Relaxed structures from a DFT study of Si on In's site at the P core of the perfect 60° dislocation in InP (F-43m)

They can include metastable forms and reference structures, such as a clean host or a free molecule. Learned potentials proposed many of the starting structures, and made any amorphous part.

The defect in the dipole's cell (In287P288Si, charge +1), relaxed in r2SCAN:
576
Lattice="19.6787 -20.5315 -0.9592 23.5939 20.5315 0.4259 0 0 16.707" pbc="T T T"
P 23.933 -3.849 -0.063
In 19.053 -2.977 -0.066
In 26.345 -2.994 -0.058
P 16.707 -3.872 0.04
P 21.711 -7.256 0.125
P 29.093 -7.207 0.137
In 24.116 -6.409 0.091
P 31.576 -3.577 0.092
P 21.541 -17.533 0.213
In 24.002 -16.659 0.206
P 24.137 -14.091 0.225
In 26.572 -13.249 0.229
P 26.641 -10.669 0.192
In 21.775 -9.816 0.201
In 29.08 -9.821 0.215
In 16.905 -6.415 0.21
In 31.517 -6.233 0.192
P 11.417 -0.648 0.228
In 16.815 -16.68 0.273
P 16.95 -14.125 0.34
In 19.344 -13.239 0.265
P 19.377 -10.682 0.263
In 14.622 -9.844 0.401
P 14.549 -7.313 0.414
In 12.062 -3.104 0.447
In 34.205 -2.895 0.409
P 12.243 -10.708 0.538
In 9.822 -6.616 0.645
P 42.147 -0.467 0.586
In 37.477 0.437 0.617
P 35.004 -0.419 0.697
P 7.408 -7.329 0.769
P 9.797 -4.123 0.802
P 38.008 2.958 0.772
In 5.364 -2.917 0.936
In 33.449 4.067 0.943
In 35.857 7.306 0.892
P 33.441 6.573 1.004
P 6.111 -0.437 1.149
In 1.328 0.465 1.108
P 31.09 3.186 1.07
In 31.015 10.685 1.108
In 8.7 0.424 1.181
P 9.502 2.99 1.198
In 28.659 7.354 1.175
P 28.617 9.878 1.208
Si 11.823 3.681 1.266
P 11.782 6.043 1.253
P 26.31 6.421 1.303
In 14.202 7.155 1.319
P 14.189 9.777 1.257
P 21.485 9.811 1.341
In 16.633 10.649 1.324
In 23.884 10.692 1.307
P 16.717 13.236 1.327
P 23.951 13.249 1.347
In 26.345 14.154 1.299
P 16.856 2.948 1.439
In 26.445 3.876 1.355
P 19.114 6.388 1.38
In 21.522 7.25 1.368
In 19.166 14.084 1.368
P 19.399 16.648 1.436
P 26.552 16.705 1.397
In 21.859 17.544 1.44
P 14.935 -0.552 1.459
P 24.103 2.956 1.465
In 19.27 3.826 1.47
In 17.282 0.398 1.635
P 22.161 -0.465 1.72
P 29.324 -0.422 1.714
In 24.527 0.424 1.708
P 20.282 -3.851 2.042
In 22.665 -2.992 2.001
In 31.423 0.862 2.026
P 27.681 -3.812 2.067
In 15.504 -3.016 2.117
In 30.12 -2.898 2.116
P 25.374 -7.246 2.191
In 20.487 -6.403 2.208
In 27.799 -6.391 2.207
In 20.37 -16.66 2.304
P 20.524 -14.101 2.347
In 22.938 -13.231 2.314
P 30.29 -10.776 2.298
P 22.99 -10.667 2.291
In 25.409 -9.818 2.273
P 18.108 -7.272 2.299
P 32.729 -7.178 2.302
P 17.948 -17.569 2.35
In 15.805 -13.234 2.439
In 18.187 -9.821 2.357
P 15.806 -10.694 2.477
In 13.361 -6.477 2.517
In 35.201 -6.397 2.452
P 13.219 -3.951 2.524
P 35.391 -3.818 2.504
In 11.049 -9.905 2.643
In 37.91 -2.995 2.568
P 11.013 -7.395 2.716
P 38.57 -0.487 2.698
In 41.023 0.433 2.679
In 34.05 0.679 2.826
In 6.283 -6.439 2.875
In 8.771 -3.17 2.917
In 36.952 3.921 2.873
P 6.372 -3.902 3.005
P 34.558 3.162 3.009
P 37.012 6.448 2.965
In 32.259 7.377 3.108
P 2.465 -0.426 3.188
In 4.941 0.461 3.208
P 12.981 2.928 3.167
P 5.553 2.991 3.227
In 29.915 4.051 3.171
P 32.219 9.89 3.181
P 9.523 -0.72 3.316
In 13.491 0.26 3.344
In 8.074 3.814 3.271
P 8.103 6.388 3.276
P 29.867 6.559 3.25
In 10.57 7.128 3.335
In 13.004 10.729 3.328
In 27.444 10.727 3.31
P 27.644 3.009 3.45
In 15.515 3.791 3.447
P 15.447 6.366 3.434
In 25.113 7.279 3.395
P 17.857 9.803 3.419
P 25.066 9.829 3.389
In 20.281 10.663 3.43
P 27.479 13.265 3.375
In 22.778 14.112 3.442
In 22.893 3.838 3.543
P 22.733 6.392 3.46
In 17.881 7.231 3.462
P 20.36 13.228 3.453
P 23.01 16.669 3.52
In 25.433 17.591 3.493
P 20.51 2.963 3.576
P 18.542 -0.459 3.766
P 25.761 -0.475 3.832
In 20.918 0.42 3.774
In 28.079 0.498 3.765
P 23.934 -3.849 4.115
In 19.056 -2.979 4.111
In 26.346 -2.994 4.119
P 16.713 -3.879 4.223
P 21.712 -7.256 4.303
P 29.095 -7.213 4.307
In 24.117 -6.409 4.269
P 31.576 -3.576 4.267
P 21.548 -17.532 4.379
In 16.816 -16.68 4.447
In 24.015 -16.664 4.361
P 24.143 -14.095 4.397
In 26.58 -13.256 4.411
In 19.344 -13.24 4.441
P 19.378 -10.683 4.441
P 26.644 -10.674 4.365
In 21.776 -9.817 4.38
In 29.086 -9.831 4.38
In 16.908 -6.42 4.39
In 31.517 -6.233 4.366
P 11.418 -0.606 4.438
P 16.951 -14.126 4.516
In 14.623 -9.846 4.578
P 14.551 -7.315 4.59
In 12.068 -3.072 4.636
In 34.205 -2.895 4.585
P 12.244 -10.709 4.714
In 9.826 -6.604 4.821
P 42.15 -0.465 4.759
In 37.476 0.437 4.793
P 7.412 -7.324 4.945
P 35.003 -0.418 4.872
P 38.008 2.957 4.947
P 9.806 -4.11 4.979
In 5.35 -2.937 5.113
In 33.45 4.066 5.12
In 35.858 7.305 5.069
P 31.09 3.186 5.248
P 33.441 6.573 5.18
P 6.022 -0.445 5.326
In 1.331 0.468 5.277
In 31.017 10.689 5.285
In 8.532 0.384 5.364
P 9.205 2.892 5.384
In 11.753 3.622 5.401
P 11.777 6.254 5.438
In 28.659 7.355 5.352
P 14.209 9.825 5.435
P 28.619 9.88 5.385
In 26.445 3.877 5.533
P 26.31 6.421 5.48
In 14.189 7.217 5.508
In 21.517 7.245 5.545
P 21.482 9.807 5.518
In 16.647 10.672 5.503
In 23.881 10.689 5.484
P 23.947 13.247 5.523
P 16.726 13.254 5.504
In 19.173 14.092 5.544
In 26.341 14.15 5.476
P 14.892 -0.544 5.598
P 16.806 2.951 5.584
P 24.103 2.956 5.644
In 19.232 3.817 5.631
P 19.109 6.382 5.559
P 19.403 16.655 5.612
P 26.539 16.701 5.573
In 21.862 17.547 5.615
In 17.238 0.398 5.798
P 22.16 -0.465 5.898
P 29.324 -0.421 5.892
In 24.526 0.423 5.886
P 20.281 -3.85 6.221
P 27.682 -3.813 6.243
In 22.664 -2.991 6.179
In 31.424 0.863 6.206
In 15.495 -2.992 6.282
In 30.121 -2.897 6.293
In 25.413 -9.819 6.449
P 25.375 -7.246 6.368
In 20.488 -6.402 6.387
In 27.801 -6.392 6.379
P 17.952 -17.569 6.524
In 20.374 -16.661 6.475
P 20.526 -14.101 6.523
In 22.941 -13.235 6.488
P 22.993 -10.669 6.467
P 30.281 -10.728 6.493
In 18.189 -9.823 6.535
P 18.11 -7.275 6.479
P 32.731 -7.163 6.48
In 15.806 -13.235 6.616
In 35.204 -6.389 6.63
P 15.808 -10.696 6.654
In 13.361 -6.475 6.691
P 13.22 -3.951 6.702
P 35.393 -3.811 6.682
In 37.912 -2.992 6.745
In 11.048 -9.904 6.818
P 11.014 -7.395 6.89
P 38.571 -0.485 6.873
In 41.025 0.433 6.853
In 34.052 0.679 7.004
In 6.282 -6.443 7.052
In 8.769 -3.174 7.1
In 36.955 3.921 7.05
P 37.013 6.448 7.142
P 6.37 -3.907 7.181
P 34.561 3.162 7.186
In 29.914 4.051 7.348
In 32.258 7.377 7.285
P 2.441 -0.427 7.371
In 4.905 0.464 7.412
P 5.483 2.993 7.43
P 29.867 6.559 7.427
P 32.218 9.89 7.357
P 9.52 -0.731 7.466
P 13.12 2.84 7.513
In 7.982 3.803 7.466
P 8.104 6.385 7.46
In 10.565 7.189 7.514
In 13.005 10.747 7.508
In 27.442 10.725 7.486
In 13.546 0.251 7.581
P 27.643 3.009 7.628
P 15.45 6.368 7.602
P 22.731 6.391 7.636
In 17.873 7.235 7.638
In 25.111 7.278 7.571
P 17.861 9.809 7.595
P 25.065 9.828 7.565
In 20.283 10.665 7.608
P 20.362 13.23 7.63
P 27.478 13.263 7.551
In 22.779 14.112 7.62
P 20.492 2.965 7.743
In 15.537 3.781 7.662
In 22.88 3.836 7.714
P 23.006 16.669 7.697
In 25.426 17.589 7.673
P 18.526 -0.455 7.93
In 20.903 0.423 7.946
In 28.077 0.497 7.942
P 25.759 -0.477 8.01
P 23.932 -3.849 8.294
In 19.046 -2.973 8.286
In 26.346 -2.997 8.297
In 24.118 -6.41 8.446
P 16.704 -3.874 8.392
P 31.578 -3.569 8.445
P 26.644 -10.669 8.546
P 21.712 -7.258 8.482
P 29.093 -7.192 8.49
In 31.519 -6.224 8.545
P 21.521 -17.533 8.567
In 16.823 -16.682 8.626
In 23.974 -16.656 8.56
P 24.138 -14.09 8.579
In 26.579 -13.253 8.583
In 19.347 -13.242 8.62
P 19.38 -10.684 8.62
In 21.779 -9.819 8.556
In 29.078 -9.803 8.568
In 16.905 -6.414 8.564
P 11.418 -0.622 8.594
P 16.953 -14.126 8.693
In 14.622 -9.846 8.753
P 14.55 -7.316 8.765
In 12.057 -3.077 8.812
In 34.207 -2.891 8.763
P 12.243 -10.708 8.89
P 42.139 -0.465 8.94
In 9.824 -6.616 8.998
P 35.008 -0.416 9.05
In 37.481 0.438 8.971
P 7.409 -7.33 9.122
P 38.014 2.959 9.125
P 9.801 -4.126 9.158
In 35.858 7.306 9.245
In 5.35 -2.936 9.287
In 33.451 4.066 9.296
P 31.091 3.185 9.423
P 33.441 6.572 9.357
P 6.034 -0.449 9.499
In 8.559 0.384 9.519
In 1.315 0.467 9.463
P 9.213 2.895 9.547
In 28.657 7.353 9.529
In 31.014 10.684 9.462
In 11.791 3.6 9.618
P 11.777 6.248 9.604
P 14.209 9.827 9.609
P 28.616 9.877 9.562
In 26.437 3.875 9.709
P 19.112 6.387 9.733
P 26.308 6.42 9.656
In 14.187 7.215 9.67
In 21.517 7.249 9.721
P 21.485 9.81 9.695
In 16.647 10.674 9.677
In 23.883 10.691 9.661
P 23.948 13.248 9.7
P 16.726 13.256 9.681
In 19.173 14.093 9.721
In 26.342 14.15 9.652
P 26.539 16.7 9.75
P 14.908 -0.549 9.814
P 16.837 2.957 9.788
P 24.092 2.956 9.819
In 19.25 3.822 9.82
P 19.401 16.656 9.79
In 21.859 17.547 9.794
In 17.251 0.405 9.979
P 22.151 -0.462 10.072
P 29.324 -0.421 10.069
In 24.519 0.423 10.06
P 20.275 -3.846 10.397
P 27.682 -3.812 10.424
In 22.658 -2.989 10.355
In 31.424 0.862 10.38
P 25.376 -7.246 10.547
In 15.496 -2.998 10.462
In 30.121 -2.897 10.472
P 22.994 -10.669 10.648
In 25.413 -9.819 10.628
In 20.485 -6.398 10.562
In 27.801 -6.391 10.566
P 17.95 -17.569 10.71
In 20.373 -16.661 10.67
P 20.526 -14.102 10.705
In 22.941 -13.235 10.671
P 30.281 -10.727 10.669
In 18.187 -9.816 10.711
P 18.104 -7.266 10.657
P 32.731 -7.163 10.658
In 15.806 -13.235 10.792
P 15.807 -10.695 10.83
In 35.204 -6.388 10.807
In 13.358 -6.479 10.866
P 13.219 -3.957 10.875
P 35.393 -3.811 10.859
In 37.912 -2.991 10.923
In 11.048 -9.907 10.996
In 41.025 0.434 11.038
P 11.012 -7.398 11.07
P 38.571 -0.485 11.054
In 6.282 -6.443 11.229
In 34.052 0.679 11.18
In 36.955 3.921 11.226
In 8.769 -3.177 11.273
P 37.013 6.448 11.318
P 6.369 -3.908 11.356
P 34.561 3.162 11.362
P 2.444 -0.427 11.548
In 29.913 4.05 11.523
In 32.258 7.375 11.461
P 32.217 9.888 11.534
P 9.526 -0.735 11.631
In 4.909 0.462 11.58
P 5.484 2.992 11.605
In 7.984 3.802 11.621
P 8.104 6.383 11.633
P 29.866 6.558 11.603
In 10.565 7.189 11.67
In 25.111 7.278 11.749
P 25.065 9.828 11.743
In 13.006 10.748 11.68
In 27.442 10.725 11.663
P 27.477 13.263 11.728
In 13.548 0.262 11.783
P 13.124 2.846 11.772
P 27.641 3.009 11.801
P 15.451 6.371 11.771
P 22.731 6.392 11.812
In 17.875 7.237 11.81
P 17.862 9.81 11.77
In 20.284 10.666 11.784
P 20.362 13.231 11.806
In 22.779 14.113 11.796
In 25.427 17.589 11.85
P 20.492 2.968 11.936
In 15.542 3.786 11.851
In 22.88 3.837 11.898
P 23.007 16.669 11.874
P 18.528 -0.45 12.115
In 20.906 0.425 12.127
In 28.076 0.498 12.117
P 25.758 -0.475 12.183
P 23.931 -3.848 12.467
In 19.045 -2.969 12.465
In 26.344 -2.993 12.473
In 24.116 -6.408 12.622
P 16.698 -3.858 12.582
P 31.576 -3.576 12.624
P 26.645 -10.674 12.726
In 21.776 -9.816 12.731
P 21.71 -7.255 12.655
P 29.095 -7.211 12.674
In 16.9 -6.403 12.745
In 31.518 -6.233 12.725
P 21.546 -17.533 12.753
In 16.815 -16.68 12.805
In 24.012 -16.664 12.755
P 24.142 -14.095 12.761
In 26.58 -13.257 12.753
In 19.344 -13.239 12.797
P 19.377 -10.682 12.794
In 29.085 -9.829 12.756
P 11.416 -0.628 12.771
P 16.95 -14.125 12.871
In 14.623 -9.847 12.93
P 14.55 -7.316 12.94
In 34.205 -2.895 12.941
In 12.056 -3.082 12.98
P 12.244 -10.709 13.068
P 42.15 -0.465 13.12
In 37.477 0.437 13.149
In 9.822 -6.613 13.176
P 35.003 -0.418 13.228
P 7.408 -7.33 13.3
P 9.798 -4.122 13.337
P 38.008 2.958 13.303
In 35.858 7.305 13.422
In 5.35 -2.936 13.462
In 33.45 4.066 13.472
P 33.441 6.572 13.533
In 1.332 0.467 13.647
P 31.09 3.185 13.599
In 31.015 10.685 13.639
P 6.031 -0.447 13.674
In 8.551 0.377 13.674
P 9.213 2.889 13.711
In 28.658 7.353 13.705
P 28.617 9.877 13.739
In 11.758 3.626 13.835
P 11.779 6.257 13.771
P 26.309 6.421 13.833
In 14.192 7.219 13.836
P 14.209 9.827 13.784
In 23.882 10.69 13.838
In 26.341 14.15 13.829
In 26.444 3.876 13.885
P 19.111 6.387 13.908
In 21.519 7.248 13.898
P 21.483 9.809 13.872
In 16.648 10.674 13.852
P 23.947 13.247 13.877
P 16.726 13.256 13.858
In 19.174 14.093 13.898
P 26.539 16.7 13.927
P 14.894 -0.504 14.026
P 16.809 2.96 13.995
P 24.101 2.956 13.994
In 19.236 3.824 14.01
P 19.403 16.655 13.967
In 21.863 17.548 13.972
P 22.158 -0.464 14.247
P 29.323 -0.422 14.244
In 17.257 0.411 14.165
In 24.524 0.423 14.238
In 22.662 -2.991 14.53
P 20.279 -3.848 14.571
P 27.681 -3.812 14.598
In 30.12 -2.898 14.648
In 31.422 0.862 14.557
P 25.374 -7.245 14.722
In 20.486 -6.4 14.738
In 27.798 -6.39 14.739
In 15.488 -2.973 14.652
In 20.37 -16.66 14.84
In 22.938 -13.231 14.845
P 22.99 -10.667 14.822
In 25.408 -9.818 14.803
P 18.106 -7.269 14.829
P 32.729 -7.178 14.837
P 17.948 -17.569 14.883
P 20.524 -14.1 14.879
P 30.289 -10.774 14.864
In 18.186 -9.818 14.886
In 15.804 -13.233 14.97
P 15.806 -10.694 15.008
In 13.362 -6.481 15.042
In 35.201 -6.397 14.985
P 13.22 -3.957 15.045
P 35.391 -3.817 15.037
In 37.91 -2.995 15.1
In 11.049 -9.906 15.172
P 11.014 -7.397 15.246
P 38.57 -0.487 15.23
In 41.024 0.433 15.212
In 6.282 -6.441 15.406
In 34.049 0.679 15.358
In 36.952 3.921 15.404
P 6.367 -3.904 15.534
In 8.764 -3.172 15.452
P 34.558 3.162 15.539
P 37.012 6.448 15.496
In 32.259 7.376 15.638
P 2.468 -0.426 15.73
In 29.915 4.05 15.7
P 32.218 9.889 15.711
P 9.526 -0.718 15.798
In 4.946 0.46 15.78
P 5.549 2.99 15.806
In 8.07 3.811 15.811
P 8.101 6.384 15.817
P 29.867 6.558 15.78
In 10.566 7.129 15.85
In 27.443 10.726 15.84
P 15.453 6.372 15.941
In 25.113 7.279 15.925
P 17.858 9.808 15.947
P 25.066 9.829 15.919
In 13.004 10.729 15.862
P 27.478 13.264 15.905
In 13.55 0.291 16.018
P 27.644 3.009 15.979
P 22.733 6.392 15.989
In 17.883 7.236 15.988
In 20.282 10.665 15.962
P 20.361 13.23 15.983
In 22.779 14.113 15.974
In 25.434 17.592 16.03
P 13.005 2.941 16.109
P 20.508 2.964 16.104
In 15.53 3.799 16.071
In 22.892 3.838 16.071
P 23.011 16.67 16.052
P 18.541 -0.458 16.288
In 20.917 0.421 16.303
In 28.078 0.497 16.294
P 25.76 -0.475 16.361
